Simulation summary

* ordered CsCl₀.₇₅Br₀.₂₅ (space group No. 221), neutral V_{Cs} (next to 2 Br and 4 Cl), supercell size: 32 atoms: mTASK (remark: doubtful) M_tot per cell 0.998 Bohr magnetons
* hexagonal WO₃ (space group No. 191), Ag_{W}, doped with 16.7% silver: SCAN+rVV10 (remark: doubtful: the moment doesn't fit the electron count, so bands are partly filled on this k-mesh) M_tot per cell 1.222 Bohr magnetons, largest local spin magnetic moment μ_spin 0.116 Bohr magnetons
* ordered AgGa₀.₅Al₀.₅O₂ (space group No. 82), neutral V_{Ag} (site 2 of 2), supercell size: 32 atoms: PBEsol (remark: doubtful) M_tot per cell 0.147 Bohr magnetons, largest local spin magnetic moment μ_spin 0.025 Bohr magnetons
* H1 I1 O1 Sr1 (space group No. 12), Rb_{Sr}, 1 of 8 replaced: DD-r²SCANH (remark: doubtful) M_tot per cell 0.500 Bohr magnetons, largest local spin magnetic moment μ_spin 0.201 Bohr magnetons
* Cd5Zn2STe6 (space group P1), Bi substituting for Te (site 6 of 6), 1 in 12: HSE06 (remark: doubtful) M_tot per cell 0.999 Bohr magnetons
* Ca2 Li4 Mg1 N6 Si2 (space group No. 12), Bi_{Si}, 1 of 4 replaced: LDA M_tot per cell 0.999 Bohr magnetons, largest local spin magnetic moment μ_spin 0.196 Bohr magnetons
* Ni1 Pd7 (space group No. 225), neutral V_{Pd} (next to 12 Pd), supercell size: 32 atoms: r²SCAN (remark: doubtful) M_tot per cell 13.65 Bohr magnetons
* ordered In₁.₅Al₁.₅BN₄ (space group No. 35), neutral V_{N} (site 4 of 4), supercell size: 32 atoms: r²SCAN M_tot per cell 1 Bohr magnetons, largest local spin magnetic moment μ_spin 0.109 Bohr magnetons
* ordered In₀.₁₂₅Al₀.₈₇₅As (space group No. 25), neutral V_{As} (site 2 of 6), supercell size: 32 atoms: r²SCAN+rVV10 (remark: doubtful) M_tot per cell 1 Bohr magnetons
* o-HfO₂ (space group No. 29), H_{O} (4-fold site), 1 of 16 replaced: AK13 M_tot per cell 1 Bohr magnetons, largest local spin magnetic moment μ_spin 0.248 Bohr magnetons
* Ag1 Co2 F8 Ga1 (space group No. 65), neutral Hᵢ, supercell size: 24 atoms: mTASK (remark: not the ground state) M_tot per cell 11 Bohr magnetons, largest local spin magnetic moment μ_spin 2.640 Bohr magnetons
* At1 K2 La1 O6 (space group No. 225), Se_{At}, 1 of 4 replaced: PBEsol M_tot per cell 0.998 Bohr magnetons, largest local spin magnetic moment μ_spin 0.132 Bohr magnetons
* Cd2 Mg3 S6 Zn1 (space group No. 156), neutral Hᵢ, supercell size: 48 atoms: PBEsol (remark: doubtful: the moment doesn't fit the electron count, so bands are partly filled on this k-mesh) M_tot per cell 0.778 Bohr magnetons, largest local spin magnetic moment μ_spin 0.044 Bohr magnetons
* W3MoSe3Te5 (space group P3m1), Pt substituting for W (next to 6 Se), 1 in 9: rVV10 (remark: doubtful: the moment doesn't fit the electron count, so bands are partly filled on this k-mesh) M_tot per cell 1.007 Bohr magnetons, largest local spin magnetic moment μ_spin 0.323 Bohr magnetons
* orthorhombic CaHfO₃ (space group No. 62), N_{O} (next to 2 Ca and 2 Hf), 1 of 24 replaced: PBEsol M_tot per cell 1 Bohr magnetons, largest local spin magnetic moment μ_spin 0.639 Bohr magnetons
* Ag1 N1 O3 (space group No. 167), Hg_{Ag}, 1 of 6 replaced: r²SCAN+D4 M_tot per cell 1 Bohr magnetons, largest local spin magnetic moment μ_spin 0.345 Bohr magnetons
* layered LiNbO₂, Cd_{Nb}, 1 of 8 replaced: AM05 (remark: doubtful) M_tot per cell 0.223 Bohr magnetons, largest local spin magnetic moment μ_spin 0.041 Bohr magnetons
* 2H-WTe₂, Au_{W}, 1 of 8 replaced: LDA (remark: doubtful) M_tot per cell 0.176 Bohr magnetons, largest local spin magnetic moment μ_spin 0.106 Bohr magnetons
* Cd3 Mg3 Se4 Te2 (space group No. 156), Sb_{Te} (next to 4 Cd), 1 of 8 replaced: PBEsol (remark: doubtful: the moment doesn't fit the electron count, so bands are partly filled on this k-mesh) M_tot per cell 0.556 Bohr magnetons, largest local spin magnetic moment μ_spin 0.147 Bohr magnetons
* Au1 O4 P1 (space group No. 15), Pt_{Au}, 1 of 6 replaced: AK13 M_tot per cell 1 Bohr magnetons, largest local spin magnetic moment μ_spin 0.626 Bohr magnetons
* stannite Cu₂HgSiTe₄, Nb_{Cu}, 1 of 8 replaced: AK13 (remark: doubtful: the moment doesn't fit the electron count, so bands are partly filled on this k-mesh) M_tot per cell 1.488 Bohr magnetons, largest local spin magnetic moment μ_spin 1.018 Bohr magnetons
* Be2Zn2STe3 (space group P-4m2), In substituting for Be, 1 in 8: r²SCAN (remark: doubtful) M_tot per cell 0.112 Bohr magnetons, largest local spin magnetic moment μ_spin 0.030 Bohr magnetons
* ordered In₀.₄Ga₀.₆P₀.₂As₀.₈ (space group No. 8), neutral V_{As} (next to 2 Ga and 2 In), supercell size: 30 atoms: PBEsol (remark: doubtful) M_tot per cell 0.322 Bohr magnetons, largest local spin magnetic moment μ_spin 0.047 Bohr magnetons
* chalcopyrite-type CuPN₂, Cr_{P}, 1 of 8 replaced: r²SCAN+rVV10 M_tot per cell 1 Bohr magnetons, largest local spin magnetic moment μ_spin 1.417 Bohr magnetons
* ScTaO4 (space group P21), N substituting for O (site 4 of 4), 12.5% N: rSCAN M_tot per cell 1 Bohr magnetons, largest local spin magnetic moment μ_spin 0.623 Bohr magnetons
* Cu1 F6 Pt1 (space group No. 2), Cr_{Cu} (site 1 of 2), 1 of 6 replaced: HSE06 M_tot per cell 7 Bohr magnetons, largest local spin magnetic moment μ_spin 2.581 Bohr magnetons
* Hf1 S6 Sn2, Bi_{Sn} in a sheet, 1 of 8 replaced: HSE06 (remark: doubtful) M_tot per cell 1 Bohr magnetons
* alpha-MoO₃, Fe_{Mo}, doped with 25% iron: vdW-DF-cx+U M_tot per cell 2 Bohr magnetons, largest local spin magnetic moment μ_spin 2.076 Bohr magnetons
* Sc2CdSe4 (space group I41/amd), Mn substituting for Sc, 1 in 8: r²SCAN M_tot per cell 4 Bohr magnetons, largest local spin magnetic moment μ_spin 4.066 Bohr magnetons
* Hf2 S4 Se2 Ti1, neutral V_{S} (next to 3 Hf) in a sheet, supercell size: 27 atoms: PBEsol (remark: doubtful: the moment doesn't fit the electron count, so bands are partly filled on this k-mesh) M_tot per cell 0.999 Bohr magnetons, largest local spin magnetic moment μ_spin 0.168 Bohr magnetons
* delafossite LaCuO₂ (space group No. 166), Cr_{Cu}, 1 of 8 replaced: PBEsol+U M_tot per cell 4.999 Bohr magnetons
* 15R-SiC (space group R3m), W substituting for Si (site 4 of 5), 1 in 35: PBEsol M_tot per cell 2 Bohr magnetons, largest local spin magnetic moment μ_spin 0.767 Bohr magnetons